DFT results

amorphous InGaZnO4, O atom (bonded to 2 In, 1 Ga and 1 Zn; 2.75 Å from the defect) at an O vacancy holding one H (charge +1; as H on metal; the missing O was bonded to 2 In and 1 Ga; nearest metals Ga at 1.9 Å, In at 2.1 Å, In at 2.7 Å, In at 3.5 Å and In at 3.6 Å); r2SCAN (remark: such values missed their lab check; a learned potential made the glass); ¹⁷O quadrupole coupling constant (C_Q): 2.45 MHz; EFG asymmetry parameter η: 0.41